Simulation summary

According to r2SCAN, a neutral germanium-on-strontium antisite in SrGeSe3 in C2/m (supercell of 30 atoms) has a calculated widest DOS gap near the Fermi level E_F of 1.363 eV and a calculated ε(lowest unoccupied) − ε(highest occupied) of 1.363 eV.
At the HSE06 level, the (11-20) surface of VPd2Au in R3m (8.3 Å film) shows a calculated band-gap energy of 0.00 eV.
According to PBEsol, ordered Hf0.5Ti0.5Nb3 in Cmmm has an electronic density of states near the Fermi level (within about 0.4 eV) of 1.501 states/eV per atom.
According to vdW-DF-cx, the (001) surface of SiSn in P4322 (7.4 Å film, hydrogen-capped) has a CBM depth below vacuum of 3.60 eV.
At the TM level, the neutral aluminum vacancy in C15 PuAl2 (plutonium-rich, 24 atoms/cell) (remark: doubtful: the cell isn't fully relaxed) shows an E_f of 1.19 eV.
At the PBEsol level, K2MgH4 in I4/mmm shows a calculated band-gap energy of 3.34 eV.
According to PBEsol, the (100) surface of Sr2GaSbP in P21/m (20.9 Å film) has an electron work function of 3.07 eV.
At the PBEsol level, Ti5Ga3 in C2/c (remark: doubtful: it relaxed to a cell whose proportions differ from the given one's by over 8%) shows an electronic density of states near the Fermi level (within about 0.4 eV) of 1.050 states/eV per atom, a spin polarization near the Fermi level of -6.81 % and a max. atomic spin moment m_s of 0.383 μ_B.
According to r2SCAN, Ti5Re2Mo in Pmm2 has a polycrystalline transverse sound velocity of 2.819 km s⁻¹ and a Debye temperature Θ_D from the average sound velocity of 373.0 K.
At the v2-sregTM level, palladium on the copper site (site 1 of 2) in Cu6ZnGa in P-6m2 (1-in-18 replacement) shows an electronic density of states near the Fermi level (within about 0.4 eV) of 0.287 states/eV per atom.
At the r2SCAN level, vanadium on the iron site (next to 8 Fe) in D03 Fe3Si (1-in-24 replacement) (remark: doubtful) shows an electronic density of states near the Fermi level (within about 0.4 eV) of 0.731 states/eV per atom, a spin polarization near the Fermi level of -37.29 %, a total magnetic moment per cell of 47 μ_B and a max. atomic spin moment m_s of 2.667 μ_B.
According to PBEsol, SrPd2Sb in Pmmn has an electronic density of states near the Fermi level (within about 0.4 eV) of 0.461 states/eV per atom.
At the PBEsol level, the (010) surface of Ba2Ir2BGe2 in C2/m (8.6 Å thick) shows an electron work function of 3.60 eV.
According to PBEsol, copper on the iron site in FeGa3 in P4_2/mnm (1-in-8 replacement) (remark: doubtful: the moment doesn't fit the electron count, so bands are partly filled on this k-mesh) has a total magnetic moment per cell of 0.572 μ_B and a max. atomic spin moment m_s of 0.163 μ_B.
At the PBEsol level, the (101) surface of Au2SiTe4 in I-42m (10.4 Å thick) shows a calculated band-gap energy of 0.00 eV.
According to PET-OMat-S (machine-learned potential), Pt substituting for Au (site 1 of 3) in La2Au4Al3Si in P-4m2 (1 in 16) has a substitution energy of -0.71 eV.
At the r²SCAN+rVV10 level, the (001) surface of K2NiCl4 in I4/mmm (15.0 Å film) shows a CBM depth below vacuum of 4.39 eV.
At the SevenNet-0 (machine-learned potential) level, the (11-20) surface of Co2NiCu in R3m (7.4 Å film) shows a surface energy per unit area of 2.03 J m-2.
At the MACE-MPA-0 (machine-learned potential) level, HfZr3Ti4Mn4Ru4 in P-43m shows a K_0 of 167 GPa.
At the HSE06 level, Sn2SeSO10 in C2 shows an excess enthalpy over a mechanical mixture of C2/c SnSO5 and C2/c SnSeO5 of 5.810 meV atom⁻¹.
At the sX-LDA level, the (11-20) surface of NaCd4P3 in R-3m (6.5 Å thick) shows a CBM depth below vacuum of 4.75 eV.
In the lab, undoped As2S3 (amorphous) shows an optical gap of 2.32 eV (Tauc plot). According to HSE06+D3(BJ), Br substituting for S (site 5 of 6) in anorpiment (As2S3) in P-1 (1 in 24) has a calculated widest DOS gap near the Fermi level E_F of 1.421 eV, a calculated ε(lowest unoccupied) − ε(highest occupied) of 1.421 eV, a total magnetic moment per cell of 1 μ_B and a max. atomic spin moment m_s of 0.307 μ_B.
At the PBEsol level, a film with its surfaces parallel to the (100) planes of WMoCr (~9 Å thick, indexed on the ordered crystal's axes, outermost Cr replaced by Mn) shows a mean nearest-neighbour distance of 2.537 Å, a geometric thickness (center to center of the outermost atoms) of 7.513 Å and a first-neighbor distance from a substitutional site to the film's host atoms of 2.458 Å.
At the HSE12s level, VWIrRh5 in Amm2 shows a calculated band-gap energy of 0.00 eV.